OFR2 gives Cr₄Fe₅ in I4/mmm (remark: doubtful: it includes the strain energy of another functional's geometry) a formation energy of 0.09 eV atom⁻¹.

SevenNet-l3i5 (machine-learned potential) gives CoPS in P21/c a formation energy of -0.59 eV atom⁻¹.

DFT-r2SCAN predicts that ordered Hf₅Zn₂Al₀.₅Ga₀.₅ in Cmmm has a formation energy of -0.22 eV atom⁻¹.

DFT-PBEsol predicts that La3Pt2Cu4 in C2/m has a formation energy of -0.53 eV atom⁻¹.

DFT-HSE06 predicts that N₄Nb₂TaV in P3m1 (remark: doubtful: it includes the strain energy of another functional's geometry) has a formation energy of -1.25 eV atom⁻¹.

DFT (LDA) predicts that MgZr3 in Pmmn has a formation energy of 0.03 eV atom⁻¹.

PET-OMat-S (machine-learned potential) gives Bi₃CoMn₂S₆ in C2/m a formation energy of -0.39 eV atom⁻¹.

PET-OMAD-S (machine-learned potential) predicts that ordered Ba₀.₅Sr₀.₅ in P3̄m1 has a formation energy of 0.01 eV atom⁻¹.

TM predicts that HfScZr₆ in Amm2 (remark: doubtful: it includes the strain energy of another functional's geometry) has a formation energy of -0.01 eV atom⁻¹.

vdW-DF-C09 gives Cu5In in Cmmm (remark: doubtful: it includes the strain energy of another functional's geometry) a formation energy of 0.06 eV atom⁻¹.

r²SCAN+D3(BJ)-ATM gives Cs₂S₄SrZn₂ in C2/m a formation energy of -1.54 eV atom⁻¹.

MACE-MPA-0 (machine-learned potential) predicts that GaNi₈Pt₂ in C2/m has a formation energy of -0.14 eV atom⁻¹.

AM05 predicts that Ir₂Nb₂V₃Zr in C2 (remark: doubtful: it includes the strain energy of another functional's geometry) has a formation energy of -0.39 eV atom⁻¹.

r²SCAN+D3(BJ) predicts that TaNb3SeS11 in Pm has a formation energy of -1.00 eV atom⁻¹.

DFT-r2SCAN predicts that ordered In₀.₅GaAl₀.₅NP in Pm has a formation energy of -0.41 eV atom⁻¹.

rMS-RPBEl predicts that PuOF in P4/nmm (remark: doubtful: it includes the strain energy of another functional's geometry) has a formation energy of -3.20 eV atom⁻¹.